DFT results

PBEsol run on TiPdSi2 (#26), -3.6% uniaxial strain along [001] finished: N(E) within ~0.2 eV of EF = 0.412 states/eV per atom, E_strain = 5.971 meV/atom, σ_uniaxial (tensile > 0) = -3.763 GPa
PBE run on IrPt (#221) finished: average volume per atom = 15.4 Å³ per atom
PBE run on B2 osmium monosilicide finished: ⟨vF⟩ = 8.748 10⁵ m/s, direction-averaged ωp = 6.217 eV, orientation-averaged ρλ product = 15.27 10⁻¹⁶ Ω m²
PBEsol run on beta-tin(IV) nitride, +1.5% uniaxial strain along [11-20] finished: computed energy band gap = 0.00 eV [measured: unstrained Sn3N4 (γ, spinel, Fd-3m): band gap = 1.55 eV]
PET-MAD-S 1.6 (machine-learned potential) run on Rb5CuSe3 (#189) finished: formation energy per atom = -1.01 eV atom⁻¹
r2SCAN+rVV10 run on RhCu2 (#164) finished: N(E) within ~0.2 eV of EF = 0.758 states/eV per atom, ⟨vF⟩ = 4.093 10⁵ m/s
PET-MAD-S 1.6 (machine-learned potential) run on ordered W0.5Mo0.5O3 (#99), at 9 GPa finished: lowest ω_opt(Γ) (< 0 if imaginary) = -159.0 1/cm
r2SCAN run on LaLuAl2O6 (#121) (remark: doubtful: it includes the strain energy of another functional's geometry) finished: formation energy per atom = -3.65 eV atom⁻¹